* near-interface Si vacancy with added H at HfO₂ on Si(001), distance from interface 1 3.1 Å, within Si, upper (001) face adjoining HfO₂: r2SCAN (remark: one site in one model; the passivant doesn't stay bonded at the defect; its rebonding leaves an atom further out short of a bond; its depth differs with its charge; this method missed its lab check) O-H bond length (charge state +3) 0.966 Å, harmonic O-H stretch wavenumber (charge state +3) 3726 cm-1, anharmonic O-H stretch wavenumber (charge state +3) 3540 cm-1, harmonic O-D stretch wavenumber (charge state +3) 2712 cm-1, anharmonic O-D stretch wavenumber (charge state +3) 2613 cm-1
* O vacancy with added H near the amorphous ZrO₂/amorphous SiO₂ interface, a-ZrO₂ side of interface 1, d = 0.3 Å: r2SCAN (remark: one site in one model; the passivant doesn't stay bonded at the defect; this method missed its lab check) O-H bond length (charge state +3) 0.977 Å, harmonic O-H stretch wavenumber (charge state +3) 3495 cm-1, anharmonic O-H stretch wavenumber (charge state +3) 3248 cm-1, harmonic O-D stretch wavenumber (charge state +3) 2545 cm-1, anharmonic O-D stretch wavenumber (charge state +3) 2414 cm-1